{"formula": "Rb₂CoPdO₄", "sg": "Amm2", "xc": "HSE", "theoretical band gap [eV]": 2.31}
{"formula": "Co2Al2Ge", "sg": "P-3m1", "xc": "r²SCAN", "theoretical band gap [eV]": 0.00}